DFT results

Task: estimate the r²SCAN result for NbRuZn (P6_3/mmc, #194).
Answer: formation energy 0.1 eV per atom

Task: estimate the MACE-MPA-0 (machine-learned potential) result for Zr4CuSnC2 (P-6m2, #187) (remark: doubtful: the cell is unstable against strain in DFT).
Answer: elastic constant C44 20.04 GPa, Poisson's ratio (Hill average) 0.350, longitudinal speed of sound in a polycrystal 5.192 km/s, transverse speed of sound in a polycrystal 2.493 km/s and elastic Debye temperature 323.8 K

Task: estimate the PBEsol result for ScVB4 (Immm, #71) (cell parameters taken from ScTaB4).
Answer: density of states within about 0.2 eV of the Fermi level 0.209 states/eV per atom, Drude plasma energy (mean over directions) 2.973 eV and resistivity times mean free path, ρλ (mean over directions) 24.90 10⁻¹⁶ Ω m²

Q: What does r²SCAN give for HfPd5 (Cmmm, #65) (cell parameters taken from VPd5)?
A: The lowest optical phonon at the zone centre (negative if imaginary) is 123.6 cm⁻¹.

Task: estimate the BEEF-vdW result for CuRhPt4Al6 (I4/mmm, #139).
Answer: formation energy -0.8 eV per atom

Q: What does Stillinger-Weber (force field) give for HgZnTe2 (P-4m2) (+3% biaxial strain in the (001) plane)?
A: The volume is 32 Å³ per atom.

Task: estimate the PBEsol result for Ir3Au (Cmmm) (on the lattice of Pt3Au).
Answer: electron-phonon coupling constant λ 0.758 and electrons' mean free path at 300 K 2.462 nm

Task: estimate the r²SCAN result for MgIrGa (I4mm, #107) (-1% biaxial strain parallel to (001)) (remark: doubtful).
Answer: longest distance from Ga to its first shell of neighbours 3.299 Å

Task: estimate the PBEsol result for NaGeSb (P3m1, #156).
Answer: formation energy -0.2 eV per atom

Task: estimate the LDA result for GaPbO3 (P-31m, #162).
Answer: calculated band gap 0.3 eV

Q: What does HSE06 give for NbVO5 (Pmn2_1, #31) (+0.8% biaxial strain parallel to (001))?
A: The calculated band gap is 3.3 eV.

Task: estimate the r²SCAN result for Ga3AlPAs3 (Pmm2, #25) (+1% biaxial strain parallel to (001)) (remark: without LO-TO splitting).
Answer: highest zone-center phonon 412 cm⁻¹